Computed values

We ran r2SCAN on Li3Nb2V5Pd4 intermetallic in Pmma and found that its formation energy is -0.18 eV per atom.
We ran r²SCAN+D4 on P2S7 in P-1 and found that its energy of a vacancy of S in a face is 0.44 eV.
We ran r2SCAN on TlTi6O4N4 in P21/m and found that its formation energy is -2.30 eV per atom.
We ran r2SCAN on Mn2Ni2Sn3 intermetallic in Pnma and found that its formation energy is -0.09 eV per atom.